DFT results

According to HSE06, B4 Ta1 V1 (Immm, No. 71) has a volume of 8 Å³ per atom.

According to r²SCAN, MgZn5S2Te4 (Cm) has a highest zone-centre vibration of the computed cell of 315.3 cm⁻¹ and an energy of mixing from Zn3STe2 and Mg3STe2 in the Imm2 structure of -8.297 meV/atom.

At the r²SCAN level, Fe4 Pt5 (I4/mmm, No. 139) shows an energy of formation of -0.2 eV per atom.

At the r²SCAN level, MgCd2Be2Te5 (I-4m2) (+2.25% shear strain between [001] and [110]) (remark: without LO-TO splitting) shows a top optical phonon of 458 cm⁻¹.